Computed values

## near-interface Si_C defect in SiO2/4H-SiC(1-100), 5.6 Å into the 4H-SiC from interface 2, at a site bonded to 4 Si
r²SCAN results
remark: one site in one model; one charge is only metastable; the same calculation in HSE06 missed its lab check
Fermi level above the 4H-SiC VBM at which charge states +2 and +1 have equal formation energy: -0.25 eV

## inward B diffusion at stepped Rh(211), 1.4 B atoms/nm², from its most stable site up to 2.15 Å deep to that 2.15 to 4.3 Å deep
BEEF-vdW + harmonic transition-state theory on rescaled rev-vdW-DF2 geometries and vibrations results
remark: not checked against measurements
log10 k (k in s⁻¹) at 200 °C: -9.2
log10 k (k in s⁻¹) at 300 °C: -5.3
log10 k (k in s⁻¹) at 400 °C: -2.6

## H-covered Ge(110) with one adatom bound to each topmost Ge, etch step (*Ge)(*GeH)2Ge(OH) + H2O(g) + NH3(g) → (*Ge)(*GeH)Ge(OH)2 + *GeH2 + NH3(g) (H2O breaking the Ge-Ge chain bond, with NH3 as the proton's relay), 1.36 nm² cell
r2SCAN+rVV10 results
remark: not checked against measurements
energy change on co-adsorbing the two unreacted molecules (negative means bound): -0.89 eV
overall reaction energy (isolated reactants to isolated products): 0.88 eV
reaction energy from separated reactants to adsorbed products: 0.67 eV
desorption energy of the gas-phase product: 0.21 eV

## gaseous Fe(C16H22Si2) (C16H22Si2 has SMILES C=C([Si](C)(C)[c-]1cccc1)[Si](C)(C)[c-]1cccc1), from the crystal with space group P21/c, 4 formula units per primitive cell
rev-vdW-DF2 results
μ: 0.19 D
mean Fe-C bond length: 2.037 Å

## hydroxylated α-cristobalite SiO2(101) (single silanols, 4.9 OH/nm²), band of the antisymmetric C-H stretch of CH3 bonded to C (4 modes per cell) at the reacting site after the step O-H* + Ru(EtCp)(dmpd) → O-Ru(dmpd)* + EtCpH (dmpd = 2,4-dimethylpentadienyl), 1.6 nm² cell
PBEsol results
remark: such values missed their lab check in r2SCAN+rVV10; the product may have lower forms
intensity-weighted band centre (harmonic): 3018 cm-1

## 4H-SiC, B-Ge pair (B_Si–Ge_Si), 4H polytype, charge 0, spin 1/2, on the hexagonal site of Si and the hexagonal site of Si, about C1 symmetry, nucleus: C with 4 Si at 1.89 to 1.90 Å, 2.96 Å from the atom with the most spin
PBEsol on HSE06 geometries results
¹³C Fermi contact term a: 8.85 MHz
b(¹³C) (where A∥ = a + 2b): 6.46 MHz
atomic spin population (Voronoi partitioning): 0.059 electrons

## isolated Mn adatom on Pd(111) at an A step (square microfacet)
transition-state theory on PBEsol results
remark: the same calculation in r2SCAN+rVV10 missed its lab check on barriers; the prefactor is assumed, and may be tenfold off
step-edge exchange rate per path for adatom descent at 25 °C: 1.9e+07 s⁻¹
step-edge exchange rate per path for adatom descent at 100 °C: 2e+08 s⁻¹
step-edge exchange rate per path for adatom descent at 250 °C: 3e+09 s⁻¹
step-edge exchange rate per path for adatom descent at 400 °C: 1.3e+10 s⁻¹

## bare Ir(111), C atom (bonded to H and 2 C) of intact adsorbed Ir(acac)3, coverage 0.63 per nm²
r2SCAN ΔSCF on r2SCAN+rVV10 geometries results
remark: its lab check passed, but had no case like this; a charge-transfer final state, so the main line may lie higher
C 1s binding energy (referenced to the Fermi level, calibrated to one measured line): 284.34 eV